Calculated properties

Q: What does optB86b-vdW give for eta-MgZn2 (P63/mmc) (remark: doubtful)?
A: The density of states within about 0.4 eV of the Fermi energy is 0.270 states/eV per atom.

Q: What does PBE give for HfW₅N₆ (hafnium tungsten nitride) (P3̄1m, no. 162)?
A: The density of states within about 0.4 eV of the Fermi energy is 0.430 states/eV per atom.